DFT results

crystal	symmetry	case	method	remark	shortest Ru-Ru distance (among the unstrained crystal's neighbours, at the highest stress) [Å]	longest Ru-Ru distance (among the unstrained crystal's neighbours, at the highest stress) [Å]
Ru	Fm-3m	in shear on (111) along [-1-12], other stresses relaxed	DFT-r2SCAN	past the first instability in r2SCAN	2.49	2.93